First-principles data

[hybrid DFT (HSE06)] theta-aluminium oxide, V_O-H_i pair, charge 0, spin 1/2, on the O site with 3 Al at a mean 1.79 Å, about Cs symmetry, nucleus: H with 3 Al at 1.72 to 1.93 Å, part of the defect, 1.91 Å from the atom with the most spin (remark: this charge is never the stable one): A_iso(¹H) = 141 MHz, electron–nuclear dipolar coupling A_dip of ¹H (A∥ = A_iso + 2A_dip) = 18.5 MHz, Voronoi atomic spin population ρ = 0.194 electrons, l = 0 projected spin population in the atom's PAW sphere = 0.036 electrons, integrated p spin density inside the atomic PAW sphere = 0.008 electrons
[HISS] V_O + 2 F near the m-HfO2(001)/a-SiO2 interface, 1.5 Å into the monoclinic HfO2 from interface 1 (remark: one site in one model; shallow levels aren't counted): favoured charge state with the Fermi level at the valence band edge of monoclinic HfO2 = 0.00 e, lowest-energy charge state with EF at the CBM of monoclinic HfO2 = -1 e